| Compound | System | Functional | Remark | Result |
|---|---|---|---|---|
| amorphous mixed oxide of indium, gallium and zinc in the atomic proportions 3:1:2 | In atom (neighbours O at 2.06, 2.16, 2.16, 2.18 and 2.28 Å; nearest metal Ga at 3.16 Å; 2.3 Å from the defect) at an O vacancy (charge +2; the missing O was bonded to 2 In, 1 Ga and 1 Zn; nearest metals In at 2.1 Å, In at 2.3 Å, Ga at 2.4 Å, Zn at 2.9 Å and Ga at 3.3 Å) | HSE06 on r2SCAN geometries | such values missed their lab check, which had only other elements; a learned potential made the glass; includes a lasting rearrangement of the glass | C_Q(¹¹⁵In) 432 MHz; η (EFG) 0.33 |
| amorphous In-Ga-Zn oxide (In:Ga:Zn = 10:1:1) | In atom (bonded to 5 O; 3.71 Å from the defect) at interstitial H (charge -1; as H on metal; nearest metals In at 1.8 Å, In at 2.1 Å, Ga at 2.9 Å, In at 3.6 Å and In at 3.7 Å) | LAK on r2SCAN geometries | such values missed their lab check, which had only other elements; a learned potential made the glass; usually not the lowest form at this charge | C_Q(¹¹⁵In) -281 MHz |
| amorphous In-Ga-Zn oxide (In:Ga:Zn = 1:1:2) | In atom (bonded to 6 O; 3.63 Å from the defect) at interstitial H (charge -1; as H on metal; nearest metals Zn at 1.7 Å, Zn at 1.9 Å, In at 2.2 Å, Zn at 2.7 Å and Ga at 3.5 Å) | r²SCAN | such values missed their lab check, which had only other elements; a learned potential made the glass; usually not the lowest form at this charge | C_Q(¹¹⁵In) -286 MHz; η (EFG) 0.46 |
| InGaZnO<sub>4</sub> (amorphous, quench rate = 3 K/ps) | In atom (bonded to 6 O at 2.03 to 2.34 Å), defect-free, melt-quenched sample 4 | r²SCAN | such values missed their lab check, which had only other elements; a learned potential made the glass | C_Q(¹¹⁵In) -358 MHz; η (EFG) 0.33 |
| amorphous mixed oxide of indium, gallium and zinc in the atomic proportions 4:1:1 | In atom (bonded to 5 O at 2.05 to 2.34 Å), defect-free, melt-quenched sample 3 | r2SCAN with semicore states | such values missed their lab check, which had only other elements; a learned potential made the glass | C_Q(¹¹⁵In) 266 MHz |
| amorphous In-Ga-Zn oxide (In:Ga:Zn = 1:1:4) | In atom (bonded to 5 O; 3.60 Å from the defect) at an O vacancy holding one H (charge +1; as H on metal; the missing O was bonded to 1 Ga and 3 Zn; nearest metals Ga at 1.7 Å, Zn at 1.9 Å, Zn at 2.5 Å, Zn at 2.6 Å and Zn at 3.2 Å) | r²SCAN | such values missed their lab check, which had only other elements; a learned potential made the glass; includes a lasting rearrangement of the glass | C_Q(¹¹⁵In) 162 MHz; η (EFG) 0.42 |
| amorphous In-Ga oxide (In:Ga = 3:1) | In atom (bonded to 6 O at 2.06 to 2.48 Å), defect-free, quenched sample 4 | HSE06 on r2SCAN geometries | such values missed their lab check, which had only other elements; a learned potential made the glass | C_Q(¹¹⁵In) -236 MHz |
| amorphous In-Zn oxide (In:Zn = 1:5) | In atom (bonded to 5 O at 2.04 to 2.60 Å), defect-free, quenched sample 1 | LAK on r2SCAN geometries | such values missed their lab check, which had only other elements; a learned potential made the glass | C_Q(¹¹⁵In) 282 MHz |
| amorphous In-Ga-Zn oxide (In:Ga:Zn = 5:1:6) | In atom (bonded to 6 O at 2.10 to 2.25 Å), defect-free, quenched sample 2 | LAK on r2SCAN geometries | such values missed their lab check, which had only other elements; a learned potential made the glass | C_Q(¹¹⁵In) 152 MHz |
| amorphous In<sub>2</sub>O<sub>3</sub> | In atom (neighbours O at 2.08, 2.19, 2.21, 2.23 and 2.48 Å; H at 1.82 Å; nearest metal In at 3.29 Å; 1.82 Å from the defect) at interstitial H (charge -1; as H on metal; nearest metals In at 1.8 Å, In at 2.0 Å, In at 3.1 Å, In at 3.4 Å and In at 3.4 Å) | HSE06 on r2SCAN geometries | such values missed their lab check, which had only other elements; a learned potential made the glass; usually not the lowest form at this charge; includes a lasting rearrangement of the glass | C_Q(¹¹⁵In) -336 MHz; η (EFG) 0.84 |
| amorphous indium zinc oxide with an atomic In:Zn ratio of 2:1 | In atom (bonded to 5 O; 3.75 Å from the defect) at interstitial H (charge -1; as H on metal; nearest metals In at 1.9 Å, In at 2.1 Å, In at 3.6 Å, In at 3.7 Å and In at 3.8 Å) | r²SCAN | such values missed their lab check, which had only other elements; a learned potential made the glass; usually not the lowest form at this charge | C_Q(¹¹⁵In) -294 MHz; η (EFG) 0.34 |
| amorphous indium gallium oxide with an atomic In:Ga ratio of 1:2 | In atom (bonded to 6 O; 2.69 Å from the defect) at interstitial H (charge -1; as H on metal; nearest metals Ga at 1.8 Å, In at 1.9 Å, In at 2.7 Å, Ga at 2.9 Å and Ga at 3.4 Å) | LAK on r2SCAN geometries | such values missed their lab check, which had only other elements; a learned potential made the glass; usually not the lowest form at this charge | C_Q(¹¹⁵In) 184 MHz |